Simulation summary

the gas-phase oxidative addition Rh(hfac)(CO) + NH3 → RhH(hfac)(NH2)(CO) (hfac: hexafluoroacetylacetonate) was studied in PBE0-D3(BJ)//ωB97X-D3(BJ) (remark: the same calculation in ωB97M-V missed its lab check on activation energies), where its activation enthalpy at 298 K (from separated reactants, singlet path) equals -12.3 kJ/mol.